Hartree-Fock+SOC gives AgLiHgSiSe4 [I-4] a lowest optical phonon at the zone centre (negative if imaginary) of 38.52 cm⁻¹.

SevenNet-0 (machine-learned potential) gives YHf2N3 [P-3m1, trigonal] (+2% uniaxial strain parallel to [0001]) a lowest optical phonon at the zone centre (negative if imaginary) of 79.03 cm⁻¹.